Computed values

When the V(O)⁰ defect in zirconium tungstate (P-3m1) (Wyckoff position 2d (1/3, 2/3, 0.63), O-rich conditions) is calculated with r2SCAN+rVV10, the energy of formation is 5.05 eV. We ran r2SCAN meta-GGA on a neutral Mg vacancy in Mg8Rh4B (Fd-3m) (site 48f at 0.42 0.12 0.12, Mg-rich) and found that its unrelaxed defect formation energy is 2.23 eV and its variation of the total magnetic moment is 0.0 Bohr magnetons. We ran r2SCAN with HSE06 band edges on the F(O) defect in β-La2WO6 (P2_12_12_1) (under growth conditions most conducive to the defect, on the 4a site at (0.03, 0.94, 0.07)) (remark: further charges may be stable) and found that its defect formation energy at the valence band maximum (q = +1) is -3.35 eV. When the N(O) defect in KBaYSi2O7 (P2_1/c) (4e site (0.18, 0.7, 0.76)) is calculated with r2SCAN with HSE06 band edges (remark: further charges may be stable), the acceptor ionization energy (0/-) is 2.69 eV and the (0/-) thermodynamic transition level below the conduction band edge is 3.80 eV. When the V(Ba) defect in double perovskite Ba2ScTaO6 (Fm-3m) is calculated with HSE06 hybrid DFT, the (0/2-) thermodynamic transition level above the valence band edge is 0.41 eV and the (0/2-) thermodynamic transition level below the conduction band edge is 4.25 eV. When the (011) face of Mo2RhIr (Pmm2) (top layer Mo, then Ir) is calculated with r2SCAN meta-GGA, the workfunction is 4.44 eV. When the Si(As) defect in xenotime-type holmium(III) arsenate is calculated with HSE06 hybrid DFT (remark: further charges may be stable; 4f levels left out), the acceptor ionization energy (0/-) is 1.20 eV and the (0/-) thermodynamic transition level below the conduction band edge is 4.87 eV. When the (10-14) surface of Sn4As3 (R-3m) (ending in Sn over As) is calculated with r2SCAN+rVV10, the surface energy σ is 0.58 J/m2. When In on Ba's site in Ba3In2P4 (C2/c) (site 4e at 0 0.1 0.25) is calculated with HSE06 hybrid DFT (remark: further charges may be stable), the (+/0) thermodynamic transition level above the valence band edge is 0.76 eV, the donor ionization energy (+/0) is 1.06 eV, the acceptor ionization energy (0/-) is 0.80 eV and the (0/-) thermodynamic transition level below the conduction band edge is 1.02 eV. We ran DD-RSH-CAM on the P(Si) defect in high-pressure clinoenstatite (magnesium metasilicate) (C2/c) and found that its (+/-) thermodynamic transition level above the valence band edge is 6.72 eV and its (+/-) thermodynamic transition level below the conduction band edge is 2.27 eV. When the N(Se) defect in Cu2CdGeSe2S2 (C2) is calculated with r2SCAN with HSE06 band edges, the acceptor ionization energy (0/-) is 0.05 eV and the (0/-) thermodynamic transition level below the conduction band edge is 1.15 eV. When interstitial Se in příbramite (CuSbSe2) (Pnma) is calculated with r2SCAN+rVV10 with HSE06 band edges, the ZPL (e⁻ capture at q = +1) is 0.82 eV, the relaxation energy for electron capture in charge state +1 is 0.12 eV, the mean phonon energy Eph for capture of an electron by the +1 charge state is 20 meV, the lower limit on the Huang–Rhys factor for electron capture by a center of charge +1 is 6.3, the classical electron capture barrier for charge state +1 is 0.99 eV and the PL peak position for radiative electron capture by the +1 charge state is 0.70 eV. When the (100) face of AgMgSn2Te4 (P2/m) (top layer half a layer of Sn, then 2 Te) is calculated with r2SCAN+rVV10, the direction-averaged surface stress (tensile positive) is 0.4 N/m. When the (13-1) face of Mg2Mn(PO4)2 (P2_1/c) (top layer O, then O, O and O) is calculated with r2SCAN+U, the surface energy σ is 0.93 J/m2. We ran r2SCAN meta-GGA on indium diffusing interstitially in zircon-type hafnium(IV) silicate (I4_1/amd) (triply positive) and found that its migration barrier Em in the [0 0 1] direction is 0.39 eV and its upper bound on the 3D migration barrier is 1.66 eV. When the (101) surface of Hf2Pd2InSb (I-42d) (ending in half a plane of Pd over HfSb, from the bulk band edges) is calculated with HSE06 hybrid DFT, the ionization potential (IP) is 4.18 eV.